| formula | symmetry | method | result |
|---|---|---|---|
| tetragonal Ru2TbGe2 | I4/mmm | r2SCAN meta-GGA | unscreened free-electron (Drude) plasma energy 4.41 eV; smallest eigenvalue of the unscreened plasma frequency tensor 3.79 eV; lowest plasmon frequency 15.40 eV; percentage of solar radiation absorbed by an opaque slab 50 %; fraction of daylight transmitted by a 10-nm-thick film 30 %; hyperbolic spectral bandwidth Δ(ħω) 0.00 eV |
| rhombohedral Pd3Na2Si | R-3m | r2SCAN meta-GGA | zz component of the Na electric-field-gradient tensor in its principal axis system 0.25 ×10²¹ V/m²; EFG asymmetry parameter η at the Na site 0.00; Na NQCC (absolute value) 0.623 MHz; maximum sodium nuclear quadrupole resonance (NQR) frequency 0.312 MHz; zz component of the Pd electric-field-gradient tensor in its principal axis system -11.4 ×10²¹ V/m²; EFG asymmetry parameter η at the Pd site 0.52 |